DFT results

Compound, Space group, Case, Theory, Density of states within about 0.4 eV of the Fermi level [states/eV per atom]
Zr2TaRh, No. 123, "neutral antisite Zr on the Ta sublattice (ZrTa), supercell of 32 atoms", optPBE-vdW, 0.928